DFT results

We ran r2SCAN on a pair of substitutional magnesium (replacing copper) and interstitial oxygen atoms in Cu (copper) [Fm-3m] (108-site supercell, 4.07 Å apart, sharing 1 host neighbour, O beside 6 Cu) and found that its shortest O-Cu distance is 1.95 Å.